DFT results

ωB97M-V with measured sublimation enthalpies predicts that the reaction Mo(C6H6)(CO)3(g) + 3 N2O(g) → Mo(s) + C6H6(g) + 3 CO2(g) + 3 N2(g) (remark: this method missed its lab check) has a reaction enthalpy at 298 K of -11.21 eV.

ωB97M-V/SMD//B3LYP-D4 with 12 explicit outer waters predicts that [Sb(C2H6O7P2)(OH)(H2O)2] in water (square pyramidal, singlet, ligand bound by 2 phosphoryl O, protonated at alcohol O and phosphoryl O ×2; ligand, in any protonation state: 1-hydroxyethane-1,1-diphosphonate) has a total intrinsic atomic orbital charge on the outer waters of 0.09 e.

B3LYP-D4/C-PCM predicts that the first intermediate in the aqueous cleavage of the Ge-O bond of GeF3-OGe(OH)3 (a cluster model of GeO2) by H2O2 (keeping its O-O bond) (3 further explicit waters, etchant at 1 mol/L, associative path; at this point: adduct) has a Ge-O distance (bond to the leaving group) of 1.755 Å.

HSE06 predicts that H_{i}-Cl_{O} in alpha-Al2O3 [R-3c] (charge +1, spin 1/2, about C1 symmetry, nucleus: O with 4 Al at 1.87 to 1.99 Å and 1 H at 2.00 Å, 2.0 Å from the atom with the most spin) (remark: this charge is never the stable one) has a principal ¹⁷O hyperfine value (smallest in size) of -28.9 MHz, a principal ¹⁷O hyperfine value (middle in size) of -28.9 MHz, a principal ¹⁷O hyperfine value (largest in size) of -60.5 MHz and a core-polarization part of the isotropic ¹⁷O hyperfine coupling of 7.93 MHz.

rev-vdW-DF2 gives Si2Cl6 adsorbate on PtSi(011) with Si termination, indexed with axes b < a < c (remark: this method missed its lab check) an adsorption energy (negative if bound) of -0.51 eV and a formation energy (against HCl(g), SiH4(g) and H2(g)) of -5.25 eV.

B3LYP-D4/C-PCM predicts that the first intermediate in the aqueous cleavage of the Si-Si bond of Si(SiH3)2(OH)-SiH3 (a cluster model of silicon) by NH2O⁻ (3 further explicit waters, etchant at 1 mol/L, associative path; at this point: adduct) has a Si-Si distance (bond to the leaving group) of 2.352 Å.

r2SCAN-D4/SMD//B3LYP-D4 predicts that Si-Ge bond oxidation by HO2⁻(aq) (Si(OSiH3)3-GeH3 cluster, model for SiGe under native oxide) (microsolvated by 3 additional H2O, c(etchant) = 1 mol/L, oxidation in multiple steps) (remark: this method missed its lab check; the change with temperature is unreliable; ωB97M-V's barriers for Ge and SiGe are far above those from measured etch rates) has a log10 of the Eyring rate per bond in s⁻¹ (80 °C, 1 mol/L of etchant) of 6.6.

r2SCAN predicts that the (21-32) twin boundary in WC-type TaN (remark: not checked against measurements) has a work of separation to the crystal's plain, relaxed faces of 3.62 J/m² and a work of cleaving the perfect crystal on the boundary's planes of 6.99 J/m².

r2SCAN ΔSCF on r2SCAN+rVV10 geometries predicts that a surface Ru atom (bonded to 3 H and 9 Ru, and to Co of the adsorbate; level with the adsorbate-free surface's top heavy atom) beside reacted Co(CO)3(NO) (turned into C3HCoNO4 (with H from the slab, on H and Ru)) on H-covered Ru(0001) (θ = 1 ML, fcc sites) (adsorbed at a surface density of 0.99 × 10¹⁴ per cm²) (remark: its lab check passed, but had no case like this; other products may be lower) has a core-level Ru 3d5/2 binding energy (from the Fermi level, calibrated to one measured line) of 279.72 eV, a core-level Ru 3d5/2 binding-energy shift (relative to the substrate's own line) of -0.28 eV, an initial-state part of the Ru 3d5/2 shift (relative to the substrate's own line) of -0.25 eV and a final-state (screening) part of the Ru 3d5/2 shift (relative to the substrate's own line) of -0.03 eV.

HSE06 ΔSCF on r2SCAN+rVV10 geometries predicts that an O atom (bonded to H and C, and to Ga of the surface; donating an H bond to N) of intact adsorbed EtOH on pristine GaN(10-10) (adsorbed at a surface density of 1.01 × 10¹⁴ per cm²) (remark: its lab check passed, but had no case like this; at best metastable, as a reacted form is lower) has a core-level O 1s binding energy (from the vacuum level of the adsorbate-free surface, calibrated to one measured line) of 537.31 eV.

DD-r2SCAN gives Si on N's site next to interstitial H in beta-Si3N4 [P63/m] (in its lowest form at each charge) (remark: not checked against measurements) a lowest principal value of the elastic dipole (positive if it expands the crystal) (charge 0) of 13.1 eV, a middle principal value of the elastic dipole (positive if it expands the crystal) (charge 0) of 29.1 eV and a highest principal value of the elastic dipole (positive if it expands the crystal) (charge 0) of 34.8 eV.

transition-state theory on rev-vdW-DF2//r2SCAN+rVV10 predicts that dimethylbis(methylcyclopentadienyl)hafnium adsorbed on a full inhibitor layer of (dimethylamino)trimethylsilane (bound by SiMe3(NMe2) + H* → SiC3H9* + C2H7N; 2.5 per nm²), less one molecule per cell, on a-HfO2 slab with 6.7 surface OH per nm² (1.19 nm² supercell, gas pressure 10 Pa) (remark: not checked against measurements; one patch of a glass that a learned potential made; with estimated vibrations) has a log10 of the equilibrium fractional coverage by the intact molecule, ignoring reactions (250 °C) of -6.8.

B2GP-PLYP-D3(BJ)//ωB97X-D3(BJ) gives gaseous BCl3(PMe3) (name: trichloro(trimethylphosphine)boron) (remark: not checked against measurements; the ion is at best metastable) an anion vertical detachment energy (the anion is in loosely held pieces) of 1.91 eV.

CCSD(T)//ωB97X-D3(BJ) gives the gas-phase dissociative electron attachment e⁻ + SiMeCl3 → SiCl3⁻ + CH3 (remark: not checked against measurements) a thermochemical threshold energy at 0 K of 1.11 eV.

r2SCAN+rVV10 predicts that an N-Ga3 dangling bond near the polar Al0.25Ga0.75N/Si3N4 interfaces (0.9 Å into the Al0.25Ga0.75N from interface 2, the N face, (000-1), of Al0.25Ga0.75N against Si3N4, total charge 0, reaction: N-H + H′2 → N-H′ + HH′) (remark: one path at one site in one model; an end point may not be fully relaxed; more than one step, with one saddle converged; not checked against measurements) has a forward barrier of 0.86 eV.

LDA predicts that polar orthorhombic Hf0.5Zr0.5O2 doped with 6.25% Al (cation-site basis) with both compensating (1.56%) and uncompensated (3.12%) vacancies on the O sites (at zero stress, single quasirandom Hf15Zr15Al2O61 supercell without domain walls, tensor axes: 1 long axis, 3 along P (P = 0 in fluorite)) (remark: not checked against measurements) has an elastic constant C44 of 78 GPa, an elastic constant C55 of 78 GPa and an elastic constant C66 of 121 GPa.